Computed values

Within HSE06 on r²SCAN geometries, a Ga atom (bonded to 4 O; 2.47 Å from the defect) at interstitial H (charge -1; as a hydroxyl; nearest metals Ga at 2.5 Å, Zn at 2.5 Å, Ga at 2.9 Å, Zn at 2.9 Å and Zn at 3.2 Å) in reduced-density amorphous InGaZnO4 (ρ = 4.75 g cm⁻³) (remark: such values missed their lab check; a learned potential made the glass; metals trap two of the electrons, and in HSE06 such forms are almost never as stable as charge +1; includes a lasting rearrangement of the glass) is found to have a ⁷¹Ga quadrupole coupling constant (C_Q) of 19.2 MHz.
Within r²SCAN+rVV10, one HCl molecule in SiO2 (amorphous, densified) (solute at rest in its lowest-energy site in one amorphous cell, centred 2.9 Å from the nearest atom of the solute-free host, minimum solute–host separation r(H–O) = 2.03 Å) (remark: the glass is a bond-switching model; for the intact gas, which may also react with the glass) is found to have a harmonic vibrational frequency of the guest's highest mode with the glass atoms frozen of 2800 cm⁻¹, a harmonic vibrational frequency of the guest's 2nd highest mode with the glass atoms frozen of 390 cm⁻¹, a guest harm. vib. freq. (3rd highest, glass fixed) of 340 cm⁻¹, a 4th highest harmonic normal-mode frequency of the gas species with the glass network fixed of 130 cm⁻¹, a 5th highest harmonic normal-mode frequency of the gas species with the glass network fixed of 90 cm⁻¹ and a 6th highest harmonic normal-mode frequency of the gas species with the glass network fixed of 70 cm⁻¹.